Calculated properties

Formula & Space group & Functional & Result \\
\hline
NaRuBr6 & P42/m & DFT-HSE06 & calculated smallest direct gap 1.09 eV \\
Ca4ScTe5 & I4/mmm & r2SCAN+rVV10 & electronic density of states N(EF) with SO coupling 0.26 per eV per atom \\